formula, space group, method, net spin moment [μB/atom]
Mg2RuO4, "Imma, orthorhombic", r2SCAN, 0.0
Rb2PuCl6, Fm-3m, HSEsol, 0.0
Ta2OsSi, "P4_2/n, tetragonal", r2SCAN, 0.0
LuYMn4, "I-4m2, tetragonal", PBEsol, 0.0